First-principles data

formula & space group & system & functional & remark & result \\
\hline
Y_Hf + V_O complex at the (010)-plane 180° domain wall in Pca2₁ orthorhombic Hf0.5Zr0.5O2 & - & Pbca-like DW, reversed tetragonal mode, in-register polar layers, c-layered cations, q = +1, pair at nonpolar parent positions (0, 0, 0) and (-0.25, -0.25, -0.25), O site (CN = 3), ADW = 53 Å² per pair, DW motion via the through-cation-plane O path & r²SCAN on r²SCAN+rVV10 geometries & not checked against measurements; a lower path may be missing; a well on the path isn't counted; uncorrected for its images' field, which can attract the wall & ΔE_barrier for the DW to pass the defect, overall, easier direction 0.887 eV; highest overall energy barrier for domain-wall motion past the defect in the harder direction 1.584 eV \\
amorphous indium zinc oxide with an atomic In:Zn ratio of 1:3 & - & Zn atom (bonded to 4 O at 1.89 to 2.03 Å), quenched, defect-free, sample ID 2 & r²SCAN with semicore states & such values missed their lab check; a learned potential made the glass & QCC C_Q for Zn-67 18.4 MHz \\
gas-phase reaction Sc2Cp4Cl2 → 2 ScCp2Cl & - & - & ωB97M(2)//PBE0-D3(BJ) & not checked against measurements & reaction enthalpy for dissociation at 298 K 170.6 kJ mol⁻¹ \\
monoclinic HfO2 & P21/c, #14 & hafnium-site palladium (Pd(Hf)), total magnetization (μB): 1 for q = -1, 0 for q = -2, metastable minimum for q = -2 & DFT-r2SCAN & a lower electronic state was found; the host also self-traps holes; such values missed their lab check & luminescence band width at 0 K for capture of a hole by the defect with charge -2 0.49 eV \\
InGaZnO4 quenched into the amorphous state at 3 K ps⁻¹ & - & O atom (neighbours Ga at 1.87 Å (which has 4 O), Ga at 1.98 Å (5 O), In at 2.16 Å (5 O); 2.53 Å from the defect) at interstitial H (charge 0; as H on metal; nearest metals In at 2.0 Å, Ga at 2.1 Å, Ga at 2.7 Å, Ga at 2.7 Å and In at 2.8 Å) & HSE06 on r²SCAN geometries & a learned potential made the glass; the structure isn't a minimum in HSE06; this form is never the stable one in HSE06 & isotropic hyperfine interaction constant of the ¹⁷O nucleus -9.2 MHz; smallest-magnitude principal value of the ¹⁷O hyperfine tensor 5.8 MHz; principal value of A(¹⁷O) with the second-largest magnitude 6.2 MHz; largest-magnitude ¹⁷O A-tensor principal component -39.5 MHz \\
wurtzite ZnO & P63mc & Na on Zn's site next to S on O's site, charge +3, atom: S with 2 O at 1.63 Å, 1 Zn at 2.38 Å and 1 Na at 2.65 Å, part of the defect & HSE06 ΔSCF on r²SCAN geometries & such values missed their lab check, which had only other elements & S 2p core-level binding energy shift relative to substitutional S on the O site in charge state 0 5.33 eV \\
GaAs & - & arsenic-site oxygen (O(As)), charge +1, atom: As with 4 Ga at 2.39 to 2.48 Å, 4.5 Å from the defect & r²SCAN ΔSCF & such values missed their lab check; one k-point can split like atoms by about 0.3 eV & As 3d core-level shift relative to the perfect crystal 0.37 eV; initial-state As 3d binding-energy shift with respect to the pristine crystal 0.38 eV; core-hole screening component of the arsenic 3d XPS chemical shift vs. the defect-free crystal -0.01 eV \\
B33 ZrNi & Cmcm & r2SCAN structure, axes a < c < b & DFT-HSE06 & the lattice has imaginary phonons at 295 K in one or more functionals & ballistic conductance per unit area across the (111) plane 0.481 ×10¹⁵ S/m² \\
reaction [SiF4(OH)]⁻ + H2O ⇌ [SiF4(OH)2]²⁻ + H⁺ in aqueous solution & - & - & ωB97M-V/SMD//B3LYP-D4 with no outer waters and a literature proton hydration energy & this method missed its lab check; the method's mean absolute error on like measurements is 4.1 log units & acid dissociation constant (pKa) at 25 °C 14.3; ΔG° of reaction at 25 °C 81.9 kJ mol⁻¹ \\
amorphous Si3N4 surface with 4.3 NH2 nm⁻² and 4.3 NH nm⁻² & - & reaction N-H* + Hf(NMe2)4 → N-Hf(NMe2)3* + HNMe2 (Hf(NMe2)4 = tetrakis(dimethylamido)hafnium) at a full inhibitor layer of acetylacetone (enol) (bound by Hacac + NH2* → C5H7O2* + NH3; 3.4 per nm²), 10 Pa gas pressure, 1.16 nm² cell & transition-state theory on r²SCAN+rVV10 & not checked against measurements; from a constrained structure, not a true saddle; its edge-sharing tetrahedra may be unusually reactive; one patch of a glass that a learned potential made; the slab has a lower form; with estimated vibrations & log10 of the attempt frequency for reaction from the adsorbed state in s⁻¹ at 250 °C 13.1; log10 of the forward rate constant from the adsorbed state (s⁻¹) at 250 °C -43.3 \\
reaction Al(C2H5)(EtCp)* → Al(C2H5)* + (EtCp)* on Al/Ni-terminated NiAl(110) & - & - & r²SCAN+rVV10//rev-vdW-DF2 & this method puts whole depositions too far uphill & reaction energy for separately adsorbed reactants and products -0.25 eV \\
gas-phase reaction V(OEt)4 → V(OEt)3 + OEt & - & - & ωB97M(2)//PBE0-D3(BJ) & not checked against measurements & BDE at 298 K 362.8 kJ mol⁻¹ \\